Formula, System, Method, Remark, Result
O at the Mo(110)/Ru(0001) coincidence interface, "one solute atom per 1.05 nm², matched at 15:16 surface cells, rotated by 24.7°, Ru strained by 3% and 0.9%", r2SCAN, "not checked against measurements; an idealized interface, with no sites tried inside the Ru", free-surface segregation energy from an interstitial site in bulk Mo (negative if bound) (solute on the Ru fracture surface) -3.01 eV
Si-terminated CoSi2(111) surface with one Si atom at 4.5 Å depth replaced by C, -, rev-vdW-DF2, "this method missed its lab check on pure metals; the thin clean slab is slightly more stable with its upper planes slid; a whole plane shifted sideways, so it may depend on the slab's size; in this small cell a structure with slid planes lies lower; reference state: a whole plane shifted sideways, so it may depend on the slab's size", E_segr from a like site at 6.1 Å depth to this site (negative if exothermic) -0.16 eV